Computed values

| Formula | Functional | Remark | Result |
|---|---|---|---|
| F-doped amorphous Ga-Zn-O (one F_O, Ga:Zn = 5:1) | r2SCAN | a learned potential made the glass; not checked against measurements | σ of ε(+1/-1) over sites 0.24 eV |
| substitutional H on an O site in amorphous In-Ga-Sn-Zn oxide, In:Ga:Sn:Zn = 2:1:1:2 | HSE06 (relaxed in HSE06) | a learned potential made the glass; not checked against measurements; the RPA puts such levels lower in energy; some of its traps are shallow in r2SCAN, and may ionise in a larger cell; at some sites another trap is over 1 eV lower | σ of ε(+1/-1) over sites 0.29 eV; standard deviation among sites of the charge-state transition level (+1/-1), after any energetically downhill hop in either charge state 0.31 eV |